Calculations on NiCo4Rh3 (No. 6) with MACE-MPA-0 (machine-learned potential) yield a volume of 12 Å³/atom.

With OFR2, we obtain for RhCa2 (No. 225) a density of states within about 0.2 eV of the Fermi level of 0.784 states/eV per atom and a mean Fermi velocity of 3.938 10⁵ m/s.

Calculations on A15 Mo3Si (Pm-3n) with PBEsol+DMFT yield a largest lasting moment of a d shell in the paramagnet of 0.000 μB, a largest instantaneous moment of a d shell of 1.739 μB and a mass enhancement of the quasiparticles of 1.093.

Calculations on LaLi2KBr6 (No. 146) with PBEsol yield an energy of formation of -1.9 eV/atom.

With rev-vdW-DF2, we obtain for ZnTa2Br6 (No. 12) (lattice fixed to that of Ta2CdBr6) a theoretical band gap of 0.0 eV.

With PBEsol, we obtain for Ge2SnSiO8 (No. 47) (uniaxial strain ε = -2% along [001]) a mean electron mass of 0.25 m_e.

Calculations on V2TaC (No. 63) with WC (remark: doubtful: it includes the strain energy of another functional's geometry) yield an energy of formation of -0.4 eV/atom.

With r2SCAN, we obtain for V2GeO6 (No. 12) (spin polarisation off) a volume of 10 Å³/atom.